| Compound | Space group | Functional | Atomic volume [Å^3/atom] |
|---|---|---|---|
| rhombohedral Co₄CdSi₃ | R3 | PBEsol | 11.8 |
| Pt4Ni | I4/m | r2SCAN | 14.5 |